Crystal & System & Functional & Remark & Result \\
\hline
Cl-terminated Si(100)-(2×1), one Cl per dimer atom & etch step (*Si)SiCl3 + HCl(g) → *SiH + SiCl4(g) (HCl breaking the last Si-Si back bond; once the site has reacted with 2 Cl2; Ge in place of one of the site's Si neighbours), 1.18 nm² cell & r2SCAN+rVV10 & includes the strain of a crowded layer; other bonds change too & ZPVE correction to ΔE$_{rxn}$ (separated products relative to separated reactants) 0.06 eV \\
Ga dangling bond back-bonded to three N atoms near the interface of Si$_{3}$N$_{4}$ on the polar faces of GaN & 0.6 Å into the GaN from interface 1, the Ga face, (0001), of GaN against Si3N4, total charge 0, reaction: Ga-H → bare Ga + H on a nearby anion & HSE06 + transition-state theory with a kT/h prefactor & one path at one site in one model; not checked against measurements & lg(k$_{f}$/s⁻¹), ZPE-corrected, at 125 °C -7.2; lg(k$_{f}$/s⁻¹), ZPE-corrected, at 400 °C 1.3; log10 k_−1 (k_−1 in s⁻¹, reverse step, ZPE-corrected) at 125 °C 10.8; log10 k_−1 (k_−1 in s⁻¹, reverse step, ZPE-corrected) at 400 °C 11.9 \\